Calculated properties

| Formula | Symmetry | Case | Method | Remark | Result |
|---|---|---|---|---|---|
| MnS5F | P1 | - | r²SCAN+rVV10 | - | computed band gap Eg 0.00 eV |
| Zn5Pd2Ir | I4/mmm | - | SCAN+rVV10 | - | DOS within ~0.2 eV of EF 0.253 states/eV per atom |
| GaFe | R-3m | point defect Pb_Ga (site 1 of 3), 1 in 13 | HSE06 hybrid DFT | - | DOS within ~0.4 eV of EF 0.286 states/eV per atom; spin polarization around the Fermi energy -13.20 %; total magnetic moment per cell 32.43 Bohr magnetons; largest on-site spin moment 2.905 Bohr magnetons |
| Pd7ZrAs2 | I4/mmm | point defect Nb_Zr, 1 in 5 | r2SCAN meta-GGA | - | lattice parameter a 4.044 angstrom; length of lattice vector c 20.11 angstrom; ⟨d⟩ from the doped site to its 12 NNs 2.800 angstrom; lattice volume change on a per-atom basis -0.285 % |
| PdIn2 | I4/mcm | neutral N interstitial, 24-atom cell | HSE06 hybrid DFT | - | DOS within ~0.4 eV of EF 0.328 states/eV per atom |
| YPdAuAg | I-4m2 | (100) surface, 6.2 Å film | MS1 | doubtful: it includes the strain energy of another functional's geometry | surface energy σ 1.20 J m⁻² |
| HgScRbBr6 | P312 | - | PET-OMAD-S (machine-learned potential) | - | elastic stiffness constant C44 4.70 GPa; ν_VRH 0.366; polycrystalline longitudinal sound velocity 1.969 km/s; polycrystalline shear wave velocity 0.904 km/s; θD^el 91.92 K |
| Al5Ir6Zr | Cmmm | (010) face, 6.3 Å film | DFT (PBEsol) | - | work function Φ 5.05 eV |
| L12 Pd3Y | Pm-3m | (111) face, 7.0 Å film | HSE06 hybrid DFT | - | DOS within ~0.2 eV of EF 0.247 states/eV per atom |
| ZnPdTi2 | I4/mmm | - | r2SCAN meta-GGA | - | lattice parameter a 3.898 angstrom; length of lattice vector c 8.042 angstrom |
| CuNiScMg | F-43m | - | MGGAC | - | DOS within ~0.4 eV of EF 0.630 states/eV per atom |
| VTiC | I-42d | (110) face, 4.8 Å film | v2-sregTM | doubtful: the cells may be in different spin or electronic states, so their differences needn't come from the stated change | work function Φ 3.08 eV |
| Tl4InBr5 | I4/m | (100) surface, 10.3 Å film | HSE06 hybrid DFT | - | surface energy σ 0.08 J m⁻² |
| Ta4SrO11 | P6_322 | - | r²SCAN+rVV10 | - | ΔHf -3.26 eV/atom |
| Rb5H3Cl2 | C2/m | - | TASK | doubtful | average electron effective mass 0.79 mₑ |
| Pb2NaRbAs2 | P3m1 | (11-20) face, 8.5 Å film | MS1 | - | ionisation energy 3.26 eV |
| MnNaCs2H6 | P-3m1 | (11-20) face, 12.4 Å film | DFT (PBEsol) | - | work function Φ 1.87 eV |
| IrBaGe | P4/nmm | (100) face, 10.5 Å film | HISS+SOC | doubtful: it includes the strain energy of another functional's geometry | surface energy σ 0.83 J m⁻² |
| sodium bismuth tungstate | C2/m | - | HSE06 hybrid DFT | - | mass density 7.416 g/cc; ⟨dNN⟩ 1.914 angstrom; lattice parameter a 10.22 angstrom; length of lattice vector b 11.09 angstrom; length of lattice vector c 7.265 angstrom; β (conventional cell) 127.7 deg |
| Mg3CaO4 | Cmmm | - | DD-RSH-CAM | - | computed largest eigenvalue gap in the neighborhood of the Fermi level 7.692 eV; computed HOMO-LUMO gap 7.692 eV |
| Ta2Se | P4/nmm | Ga substituting for Ta (14-fold site), 1 in 16 | HSE12s+SOC | - | DOS within ~0.4 eV of EF 0.418 states/eV per atom |
| zinc molybdate | C2/m | neutral point defect Kr_i, 24-atom cell, from the pure elements | PET-MAD-S 1.6 (machine-learned potential) | - | E_form 2.63 eV |
| AuAsTe4 | C2/m | (010) face, 6.3 Å film | BLYP | - | electron affinity 4.53 eV |
| Pt2HfS2Se4 | P3m1 | point defect P_S (next to 3 Hf), 1 in 8 | r²SCAN+D3(BJ) | - | lattice parameter a 3.686 angstrom; length of lattice vector c 16.24 angstrom; ⟨d⟩ from the doped site to its 3 NNs 2.536 angstrom; lattice volume change on a per-atom basis -2.811 % |